Simulation summary

Q: What does a collision-limit estimate on ωB97M(2)//PBE0-D3(BJ) give for the gas-phase reaction Ir(thd)(cod) → Ir(thd) + cod (cod: 1,5-cyclooctadiene, thd: 2,2,6,6-tetramethyl-3,5-heptanedionato) (remark: not checked against measurements)?
A: The log10 of an upper bound on the high-pressure rate constant in s⁻¹ (200 °C) is -35.9, the log10 of an upper bound on the high-pressure rate constant in s⁻¹ (300 °C) is -25.9 and the log10 of an upper bound on the high-pressure rate constant in s⁻¹ (400 °C) is -19.0.

Task: estimate the RPBE ΔSCF on r²SCAN+rVV10 geometries result for a C atom (bonded to H, 2 C and Ru; one of 9 alike) of intact adsorbed RuCp2 on (2×2)-O_hcp/Ru(0001) at θ_O = 0.25 (0.99 nm⁻² coverage) (remark: not checked against measurements; the hole is probably overscreened in this small cell; a charge-transfer final state, so the main line may lie higher).
Answer: core-level C 1s binding-energy shift (relative to C bonded to H, 2 C and Ru in gaseous RuCp2, after adding the adsorbate-free surface's work function) -0.10 eV

Q: What does rev-vdW-DF2 give for a (011)-oriented titanium monosilicide surface (Pnma) (outer planes as cut: Si2/Ti2/Ti2/Si2 at depths of 0.0/0.8/1.5/2.3 Å, axes: 6.5 × 3.6 × 5.0 Å) (remark: not checked against measurements)?
A: The surface energy is 2.32 J/m².

Q: What does rev-vdW-DF2 give for solid Ga(tBu-dad)I2 (molecules packed in space group P21, Z(primitive) = 2)?
A: The mean Ga-I bond length is 2.556 Å, the mean Ga-N bond length is 1.947 Å, the shortest intermolecular I-H contact is 3.14 Å, the shortest intermolecular H-H contact is 2.34 Å and the shortest intermolecular C-C contact is 3.61 Å.

Q: What does r²SCAN+rVV10 give for the band of the symmetric N-H stretch of weakly hydrogen-bonded NH2 bonded to Si (2 modes per cell) at the reacting site before the step N-H* + SiH3(NiPr2) → N-SiH3* + HNiPr2 on (0001) surface of β-Si₃N₄ bearing 6.0 NH₂ and 6.0 NH per square nanometer (cell area 1.5 nm²) (remark: such values missed their lab check in r2SCAN+rVV10)?
A: The harmonic wavenumber (intensity-weighted mean) is 3499 cm-1 and the harmonic wavenumber with D in place of H is 2529 cm-1.

Q: What does ωB97M-V/SMD//B3LYP-D4 give for the intermediate in the aqueous cleavage of the Si-H bond of Si(OSiH3)3-H (a cluster model of silicon's native oxide) by water (3 further explicit waters, in pure water, associative path; at this point: adduct)?
A: The Si-H Wiberg bond order (bond to the leaving group) is 0.79, the intrinsic atomic orbital charge on the central Si is 1.62 e and the intrinsic atomic orbital charge on the leaving H is -0.25 e.

Task: estimate the r2SCAN meta-GGA result for the O atom (of those within 4 Å) whose 1s level changes most at an O vacancy holding one H (charge +1) in amorphous In-Zn-O with In:Zn = 2:1 (remark: such values missed their lab check; a learned potential made the glass; some sites include a lasting rearrangement of the glass).
Answer: size of the quadrupole coupling C_Q of ¹⁷O (mean over 6 sites) 3.17 MHz, size of the quadrupole coupling C_Q of ¹⁷O (lowest of 6 sites) 1.61 MHz, size of the quadrupole coupling C_Q of ¹⁷O (highest of 6 sites) 5.46 MHz and scatter (1σ) of the size of the quadrupole coupling C_Q of ¹⁷O (over 6 sites) 1.51 MHz

Task: estimate the LAK + Boltzmann transport with a constant relaxation time result for niobium (r²SCAN geometry) (remark: the same calculation in r2SCAN missed its lab check on Hall coefficients for a constant mean free path).
Answer: ordinary weak-field Hall coefficient at 295 K (negative if electron-like) 0.811 ×10⁻¹⁰ m³/C

Q: What does optB88-vdW//rev-vdW-DF2 give for H₂(ads) → 2 H(ads) on mixed-terminated (Al/Ir) IrAl(110) (remark: the same calculation in rev-vdW-DF2 missed its lab check; it probably has a faster way to split; the saddle is mainly another motion than the bond's breaking)?
A: The activation barrier from the adsorbed reactant is 0.13 eV and the energy of the transition state relative to the gas-phase reactant is 0.08 eV.

Q: What does LAK on r²SCAN geometries give for an O atom (bonded to 3 Ga at 1.85 to 1.89 Å) in amorphous InGaZnO₄ quenched at 3 K/ps (defect-free quenched configuration #5) (remark: such values missed their lab check; a learned potential made the glass)?
A: The quadrupole coupling C_Q of ¹⁷O is 5.09 MHz.

Q: What does HSE06 hybrid DFT give for Ni on the Y site in cubic yttrium oxide (Ia-3) (charge-state-specific ground-state geometry) (remark: not checked against measurements)?
A: The lowest principal value of the elastic dipole (positive if it expands the crystal) (charge +1, Fermi level at the valence band top) is -19.1 eV, the middle principal value of the elastic dipole (positive if it expands the crystal) (charge +1, Fermi level at the valence band top) is -19.1 eV and the highest principal value of the elastic dipole (positive if it expands the crystal) (charge +1, Fermi level at the valence band top) is -15.2 eV.

Q: What does PBEsol + a wind-force scattering model give for the jump of one host W atom into a neighboring W vacancy in W5Si3 (I4/mcm) (2.73 Å jump with fractional vector -0.2, 0.2, 0, from the 16k W site to an equivalent one) (remark: the same calculation in r2SCAN missed its lab check; the calculated sign isn't robust; its sign is often wrong in transition metals)?
A: The electron-wind coefficient K, the wind's effective charge times the resistivity (negative if pushed along the electron flow) (current along the jump) is -102 μΩ cm.